With r2SCAN+U, we obtain for monoclinic SnUNa₂Cl₈ (P2/m) a Cl 3p electron count per atom (filled states) of 5.4 and an occupied Cl 3p band centre relative to the VBM of -2.83 eV.
Calculations on Ag3SbF12 (P-1) with r2SCAN yield a ratio of bulk to shear moduli (K/G) of 2.06, a longitudinal sound velocity of 2.76 km s⁻¹, a transverse speed of sound of 1.50 km s⁻¹, an average acoustic velocity of 1.67 km s⁻¹, a ΘD of 203 K and a κ_min of 0.53 W/(m K).
Calculations on tetragonal Cr₂Mo₃V₇ (I4/mmm) with r2SCAN (remark: metallic, and in good metals electrons carry most of the heat) yield a ratio of bulk to shear moduli (K/G) of 2.78, a longitudinal sound velocity of 5.59 km s⁻¹, a transverse speed of sound of 2.76 km s⁻¹, an average acoustic velocity of 3.10 km s⁻¹, a ΘD of 386 K and a κ_min of 1.1 W/(m K).
Calculations on hexagonal Sc₁₀Ge₃Si₃ (P6̄2m) with r2SCAN yield a maximum ρλ over the transport axes of 37.1 ×10⁻¹⁶ Ω m².
Calculations on tetragonal Ga₅Co₄V (P4/mmm) with r2SCAN yield a fractional change in magnetic moment per fractional change in volume of 3.34 and an inverse volume compressibility of 156 GPa.
With r2SCAN, we obtain for orthorhombic IrNi₄La (Cmmm) a principal EFG component Vzz at the La site of -7.50 ×10²¹ V/m², an asymmetry parameter η of the La EFG tensor of 0.73, a magnitude of the La quadrupole coupling constant of 37.4 MHz and a highest NQR transition frequency for La of 7.55 MHz.
With r2SCAN, we obtain for monoclinic Zr₅O₂N₅ (C2/m) an unscreened Drude plasma frequency ħω_p of 2.83 eV, a lowest principal unscreened plasma frequency of 1.34 eV, a lowest plasmon energy of 1.37 eV, an onset of interband transitions of 2.07 eV, a transparency window width above the plasmon energy of 0.70 eV and a solar-weighted absorptance of an optically thick sample of 70 %.
With r2SCAN, we obtain for tetragonal GaCr₂Mo (P4₂/mmc) an abs. cross section per particle volume (small sphere in water, 400–700 nm) of 11 μm²/μm³ and an abs. cross section per particle volume (small sphere in water, 700–1350 nm) of 4.4 μm²/μm³.